We ran r2SCAN on Co5CuS8 (F-43m) and found that its average QTAIM charge of Cu is 0.59 e, its average QTAIM charge of Co is 0.80 e and its average QTAIM charge of S is -0.58 e.

We ran r2SCAN on CaLaSi (Pnma) and found that its cell volume per atom is 28.8 Å^3/atom.